We ran r²SCAN+rVV10 on the Cu monomer on a monolayer of Au strained pseudomorphically to Ru(0001) (remark: the added element's arrangement is assumed) and found that its shortest adatom–Au bond length at the saddle point of the hop with the lowest activation energy is 2.48 Å, its elevation above the unadsorbed surface's outermost atom at the activated state of the easiest hop is 1.96 Å, its Bader charge at the transition state for the most favourable hop is 0.30 e and its adatom spin moment magnitude (Hirshfeld) at the lowest-barrier hopping saddle point is 0.00 μ_B.